Calculated properties

HISS gives rhombohedral Y2Hf3Zn2 in R3m a density of states within about 0.4 eV of the Fermi level of 0.519 states/eV per atom.
HSE gives neutral v_Cu in trigonal SrCu2SnSb2 in P-3m1 (periodic cell with 24 atoms) a density of states within about 0.4 eV of the Fermi level of 0.193 states/eV per atom.
vdW-DF-cx gives neutral v_Au in tetragonal Sc3AuO in I4/mcm (periodic cell with 30 atoms) a density of states within about 0.4 eV of the Fermi level of 0.605 states/eV per atom.
r²SCAN predicts that spinel Mg2VO4 has a density of states within about 0.4 eV of the Fermi level of 0.366 states/eV per atom, a spin polarisation near the Fermi level of 100 % and a largest spin moment on one atom of 0.869 μB.
OFR2 gives monoclinic CuNiV2O7 in Cc a magnetic moment of 0.27 μB/atom.
HSE12s predicts that Al_Si (next to 2 Nb, 9 Si and 3 W) in orthorhombic Nb2WSi6 in C222 (Al doping level: 4.17%) has a density of states within about 0.4 eV of the Fermi level of 0.242 states/eV per atom.
r²SCAN gives the (110) surface plane of tetragonal BSi2P in I-42d (5.3-Å-thick slab) a surface energy of 1.85 J/m2.
GGA-PBEsol predicts that the (11-20) surface plane of rhombohedral Sc2SbS in R3m (9.3-Å-thick slab) has a work function of 3.89 eV.
PBEsol+DMFT gives orthorhombic MnAu5Zn2 in Pbam a largest lasting moment of a d shell in the paramagnet of 3.673 μB and a largest instantaneous moment of a d shell of 3.776 μB.
GGA-PBEsol predicts that the (010) surface plane of monoclinic CuNi3Sn2Sb in Cm (8.0-Å-thick slab) has a density of states within about 0.2 eV of the Fermi level of 0.669 states/eV per atom.
HSE predicts that triclinic Ga2B2P3Sb in P1 has a theoretical widest gap near the Fermi level of 1.174 eV and a theoretical gap between filled and empty levels of 1.174 eV.
HSE gives the (110) surface of MgCuP in F-43m (6.1 Å film) a theoretical band gap of 0.86 eV.
r2SCAN+rVV10 predicts that Co2Pt6Ni in Fmmm has a density of states within about 0.2 eV of the Fermi level of 0.716 states/eV per atom, a spin polarisation near the Fermi level of -51.35 % and a largest spin moment on one atom of 2.263 μB.
r²SCAN gives Si_Al in trigonal Y3RhIn2Al3 in P31m (site fraction 1/9) a lattice constant a of 7.157 Å, a lattice constant c of 4.393 Å, a mean distance from the doped site to its 6 nearest neighbours of 2.747 Å and a change in volume per atom of -0.669 %.
r²SCAN predicts that Ca_Rb in trigonal rubidium hexafluorohafnate in P-3m1 (site fraction 1/6) has a net spin moment of the cell of 1 μB and a largest spin moment on one atom of 0.091 μB.
GGA-PBEsol gives the (10-10) surface plane of trigonal CdCo2F6 in P-31m (9.0-Å-thick slab) an ionization potential of 5.15 eV.